Stillinger-Weber (force field) gives Zn7S4Se3 (R3m) (-1.2% biaxial strain in the (0001) plane) a strain energy of 2.585 meV atom⁻¹ and an average of the two in-plane principal stresses (tension taken as positive) of -1.671 GPa.